Computed values

We ran HSE on a sheet of LaLuGeI2 and found that its calculated energy band gap is 0.71 eV.
When AlAg in Pbcm (2/2 superlattice) is calculated with WC, the calculated energy band gap is 0.00 eV.
We ran GGA-PBEsol on YGe2 in P6/mmm and found that its calculated energy band gap is 0.00 eV. In experiments on YGe2 (phase not stated), the band gap is 0 eV (a metal, no gap).
We ran HSE06@PBE on RbLiSe in P4/nmm and found that its calculated energy band gap is 3.24 eV.
We ran GGA-PBEsol on WMoS2Te2 in P3m1 and found that its calculated energy band gap is 0.47 eV.
We ran GLLB-SC on platinum diarsenide in C2/c (remark: doubtful: the k-points may have missed a band edge, or a crossing of bands) and found that its calculated energy band gap is 1.26 eV. As measured, PtAs2 (Pa-3) has a band gap of 0.5 eV (ceramic, thermal gap, approximate, resistivity vs temperature).
We ran PW91 on Be4CuCd in F-43m and found that its calculated energy band gap is 0.00 eV.
We ran HSE06@PBE on Zn4TeSSe2 in P3m1 (2/2 superlattice) and found that its calculated energy band gap is 1.22 eV.
We ran LDA on a nanosheet of tungsten disulfide (2L, θ = 180°, S atop S) and found that its calculated energy band gap is 1.59 eV.
We ran r²SCAN on Ca4AsPO in I4mm (1/1 superlattice) and found that its calculated energy band gap is 1.62 eV.
We ran GGA-PBEsol on CsKAl2F8 in P-4m2 (1/1 superlattice) and found that its calculated energy band gap is 6.52 eV.
We ran GW (G0W0 from PBE) on In2GaAlAs2P2 in Pm (2/2 superlattice) and found that its calculated energy band gap is 1.43 eV.